LAK on r2SCAN geometries predicts that an In atom (bonded to 5 O; 3.93 Å from the defect) at interstitial H (charge +1; as a hydroxyl; nearest metals Ga at 2.5 Å, Ga at 2.5 Å, Zn at 2.9 Å, In at 3.0 Å and In at 3.9 Å) in a-InGaZnO (In:Ga:Zn = 1:2:1) (remark: such values missed their lab check, which had only other elements; a learned potential made the glass; the sign means little, as η is near 1) has a quadrupole coupling C_Q of ¹¹⁵In of -146 MHz.